Simulation summary

Li$_2$ZnGe (space group P6$_3$/mmc), r2SCAN-relaxed structure | r2SCAN + SOC + Boltzmann transport with a constant relaxation time (remark: the same calculation in r2SCAN missed its lab check on Hall coefficients for a constant mean free path; so anisotropic that a polycrystal's value can lie far from the mean) | ordinary weak-field Hall coefficient at 295 K (negative if electron-like) (field along a) -33.3 ×10⁻¹⁰ m³/C | ordinary weak-field Hall coefficient at 295 K (negative if electron-like) (field along c) 10.2 ×10⁻¹⁰ m³/C | ordinary weak-field Hall coefficient at 295 K (negative if electron-like) (averaged over directions) -18.8 ×10⁻¹⁰ m³/C
wurtzite Al$_{0.67}$Sc$_{0.33}$N carrying Si on the cation sublattice at 4.17% site occupancy and C on the anion sublattice at 4.17% site occupancy, unstressed, disorder represented by a single Al$_{30}$Sc$_{16}$Si$_2$C$_2$N$_{46}$ quasirandom cell | r2SCAN+rVV10 | effective coordination number of N 3.7 | mean bond length of N 1.937 Å | effective coordination number of C 3.9 | mean bond length of C 1.991 Å
gaseous TaCl3⁺, doublet, cation of: tantalum trichloride | ωB97X-D3(BJ) | Hirshfeld charge on the Ta atom 0.83 e | Hirshfeld charge on each Cl atom 0.06 e | Hirshfeld spin population on the Ta atom 0.99 | Hirshfeld spin population on each Cl atom 0.00
SiH$_3$SiH$_2$* on Si-terminated TiSi$_2$(021) (C49 phase, cell with a < c < b) | rev-vdW-DF2 | shortest bond from adsorbate Si to surface Si 2.30 Å | shortest bond from adsorbate Si to surface Ti 2.83 Å | shortest bond from adsorbate H to surface Ti 1.88 Å | longest Si-H bond length within the adsorbate 1.61 Å | Si-Si bond length within the adsorbate 2.37 Å
am-SiO$_2$ with a surface concentration of 4.1 Si-CH$_3$ moieties per nm², C atom (in a molecule with no bond to the surface; bonded to H, C and N; 0.6 Å below the adsorbate-free surface's top heavy atom) of intact adsorbed imidazole, adsorbed at a surface density of 0.69 × 10¹⁴ per cm² | r2SCAN ΔSCF on r2SCAN+rVV10 geometries (remark: not checked against measurements; one small patch, and a learned potential made the glass) | core-level C 1s binding-energy shift (relative to C bonded to H, C and N in gaseous imidazole, 1.37 and 1.37 Å from its heavy neighbours) -1.28 eV | initial-state part of the C 1s shift (relative to C bonded to H, C and N in gaseous imidazole, 1.37 and 1.37 Å from its heavy neighbours) -0.33 eV | final-state (screening) part of the C 1s shift (relative to C bonded to H, C and N in gaseous imidazole, 1.37 and 1.37 Å from its heavy neighbours) -0.95 eV
diamond cubic Si (space group Fd-3m), Al on Si's site, in its lowest form at each charge | DD-r2SCAN | relaxation volume (charge -1, Fermi level at the valence band top) 5.4 Å³ | relaxation volume (charge -1, Fermi level at the conduction band bottom) 8.1 Å³ | slope of the formation energy with tensile biaxial strain in the (001) plane (charge -1, Fermi level at the valence band top) -42 meV/% | slope of the formation energy with tensile strain under uniaxial stress along [110] (charge -1, Fermi level at the valence band top) -20 meV/%
reaction RuCl2(CO)3* + O* → RuCl2(CO)2* + CO2* on the Ru(0001) surface | harmonic transition-state theory on r2SCAN+rVV10//rev-vdW-DF2 (remark: the same calculation in rev-vdW-DF2 missed its lab check on barriers; the saddle is only one stage's, and another may be higher; DFT didn't follow the whole path; further bonds break past the saddle) | log10 of the forward rate constant in s⁻¹ (200 °C, per site at unit coverages) -6.0 | log10 of the forward rate constant in s⁻¹ (300 °C, per site at unit coverages) -2.8 | log10 of the forward rate constant in s⁻¹ (400 °C, per site at unit coverages) -0.6 | log10 of the backward rate constant in s⁻¹ (300 °C, per site at unit coverages) 4.5
the aqueous cleavage of the Si-O bond of Si(OH)F2-OSiH3 (a cluster model of SiO2) by H2F3⁻, 3 further explicit waters, etchant at 1 mol/L, associative path | B3LYP-D4/C-PCM (remark: this method missed its lab check) | Gibbs energy rise at 25 °C (between the two points that set ωB97M-V's barrier) 21.5 kJ/mol
gas-phase reaction Ru2Cl8 → 2 RuCl4 | ωB97M-V//PBE0-D3(BJ) (remark: not checked against measurements; a ground state's spin is unsure; spin-contaminated) | dissociation enthalpy at 298 K 82.8 kJ/mol
freestanding monolayer h-BN with Bi substituted at the N site | HSE | most stable charge with Fermi level in mid gap 0.00 e | highest stable charge 1 e | lowest stable charge -1 e
oxygen vacancy (V_O) in low-density amorphous InGaZnO$_4$ (ρ = 4.75 g/cm³), 168-atom model no. 4 | r2SCAN + transition-state theory (remark: a learned potential made the glass; not checked against measurements; corrected for the glass's own relaxation) | log10 of the defect's diffusivity in cm²/s (at 100 °C, Fermi level at the conduction band minimum, with trapping at charge 0) -18.8 | log10 of the defect's diffusivity in cm²/s (at 200 °C, Fermi level at the conduction band minimum, with trapping at charge 0) -15.0 | log10 of the defect's diffusivity in cm²/s (at 300 °C, Fermi level at the conduction band minimum, with trapping at charge 0) -12.7 | log10 of the defect's diffusivity in cm²/s (at 400 °C, Fermi level at the conduction band minimum, with trapping at charge 0) -11.0
rutile-type TiO$_2$ with 1 substitutional Mg on the Ti sublattice and 1 vacancy on the O sublattice per 8-formula-unit cell, (101) epilayer commensurately strained on SnO$_2$, most stable atomic arrangement identified, sp. gr. P1, crystallographic axes of ideal rutile | GGA-PBEsol (remark: not checked against measurements; for one orientation of the dopants; undoped rutile TiO2 comes out much too soft; includes local shifts around the defects) | mean polar displacement of Ti along a 0.086 Å | mean polar displacement of Ti along b 0.011 Å | mean polar displacement of Ti along c 0.099 Å
reaction of Rh(acac)3* with O* on Rh(211) to give Rh(CH$_3$C(O)CHC(CH$_2$)O)(acac)2* and OH*, acac: acetylacetonate | rev-vdW-DF2 | C-H distance in the transition state (breaking bond) 1.48 Å | H-O distance in the transition state (forming bond) 1.45 Å | magnitude of the transition state's imaginary frequency (rigid slab) 1419 cm-1 | net Bader charge on the adsorbate in the transition state -1.35 e | zero-point correction to the forward barrier -0.26 eV
baddeleyite-type HfO$_2$, point defect S$_{\mathrm{O}}$, charge -1, spin 1/2, on the O site with 3 Hf at a mean 2.08 Å, about C1 symmetry, nucleus: Hf with 7 O at 2.05 to 2.24 Å, 3.31 Å from the atom with the most spin | HSE | net spin on the atom (in its Voronoi cell) 0.035 electrons | net s spin on the atom (in its PAW sphere) 0.001 electrons | net d spin on the atom (in its PAW sphere) 0.034 electrons
rupture of the Si–O bond of Si(OSiH$_3$)(OH)$_2$-OSiH$_3$ (a molecular model of SiO$_2$) by H$_2$PO$_4$⁻-assisted water attack in aqueous medium, explicit solvation by 3 further H2O, 1 mol dm⁻³ etchant, associative mechanism as an alternative to the lowest route found | ωB97M-V/SMD//B3LYP-D4 (remark: this method missed its lab check) | Gibbs energy barrier at 25 °C (largest rise from the reactants or any minimum reached first) 62.0 kJ/mol
4H-SiC, N$_{\mathrm{i}}$-Ti$_{\mathrm{Si}}$ complex, 4H polytype, charge -1, Cs symmetry, local vibrational mode: the 2nd highest of 4, an asymmetric Si-N-Ti stretch | HSE06 at r2SCAN's lattice | harmonic wavenumber 1035 cm-1